PBEsol gives Si: silicon with 1 B and 2 Sb added, and 2 Si removed, structure 51cfd0 an energy from the start of -0.34 eV.

DFT-r2SCAN predicts that HfO2: polar orthorhombic HfO2 with 1 C and 1 La added, and 1 Hf and 2 O removed, in charge state +1, structure 57befd has an energy from the start of -0.83 eV.

DFT-r2SCAN gives SiC: 4H-SiC with 2 N and 1 Si added, structure 20e8f4 an energy from the start of -4.82 eV.

DFT-r2SCAN gives the Ru(0001) surface with 2 added C and 2 added O (configuration 444731) an energy from the start of -0.91 eV.

PBEsol gives BN: monolayer hexagonal BN with 2 B removed, structure 4461d7 an energy from the start of 4.20 eV.

DFT-r2SCAN predicts that Al2O3: α-Al2O3 with 1 F and 2 O added, in charge state −1, structure 366182 has an energy from the start of -0.98 eV.

PBEsol predicts that GaN: GaN with 2 Mg, 1 O and 2 H added, and 2 Ga and 1 N removed, in charge state −1, structure f22447 has an energy from the start of -1.65 eV.